monoclinic zirconia in P21/c, monoclinic, iridium substituting for zirconium (Ir(Zr)), charge +1, spin 1, about C1 symmetry, nucleus: Ir with 6 O at 1.85 to 2.05 Å, part of the defect and with the most spin by r2SCAN on HSE06 geometries (remark: transition-metal guests' couplings missed their lab check; the ground state is unsure; the orbital term is left out, and may be large; the isotropic part lacks core polarization; in a test radical the isotropic part was over 25% off the all-electron value) -> anisotropic ¹⁹³Ir hyperfine constant b (A∥ = a + 2b) 10.2 MHz
rutile (titanium dioxide), iridium substituting for titanium (Ir(Ti)), charge 0, spin 1/2, about C2h symmetry, nucleus: Ir with 6 O at 1.96 to 2.02 Å, part of the defect and with the most spin by r2SCAN on HSE06 geometries (remark: transition-metal guests' couplings missed their lab check; the orbital term is left out, and may be large; the isotropic part lacks core polarization; in a test radical the isotropic part was over 25% off the all-electron value) -> anisotropic ¹⁹³Ir hyperfine constant b (A∥ = a + 2b) -17.2 MHz